{"compound": "reaction Ir(EtCp)(cod)* → Ir(cod)* + (EtCp)* on Ir(211) precovered with 5.5 H per nm²", "system": "1.82 nm² cell, cod: 1,5-cyclooctadiene", "method": "rev-vdW-DF2", "remark": "this method missed its lab check on clean surfaces' barriers; an adsorbate's ring lies on the surface, and has nearly left its metal; the barrier may be far too high, as the path may not begin at the reactant's lowest pose; DFT didn't follow the whole path", "activation barrier relative to the adsorbed reactant [eV]": 2.47}
{"compound": "reaction Rh(acac)(cod)* → Rh(cod)* + acac* on Rh(211) precovered with 1.1 acac per nm²", "system": "1.78 nm² cell, acac: acetylacetonate, cod: 1,5-cyclooctadiene", "method": "r2SCAN+rVV10//rev-vdW-DF2", "remark": "the same calculation in rev-vdW-DF2 missed its lab check on clean surfaces' barriers; the barrier may be far too high, as the path may not begin at the reactant's lowest pose; the slab's lower magnetic state isn't used", "activation barrier relative to the adsorbed reactant [eV]": 1.69, "saddle-point energy with respect to the gaseous reactant [eV]": -2.51}